DFT results

Compound & Case & Method & Remark & Binding energy E_b of the germanium 3d5/2 level with respect to the vacuum level of the surface without adsorbates (calibrated to one measured line) [eV] & Ge 3d5/2 CLS relative to the substrate component [eV] \\
\hline
clean (100) surface of germanium with p(2×2) ordering of buckled dimers & surface Ge atom (bonded to 3 Ge, and to C of the adsorbate; 0.4 Å below the adsorbate-free surface's top heavy atom; one of 2 alike) beside intact adsorbed benzene, at a coverage of 0.78/nm² & PBEsol ΔSCF on r2SCAN+rVV10 geometries & a 3p hole stands in for the 3d one & 33.75 & -0.07 \\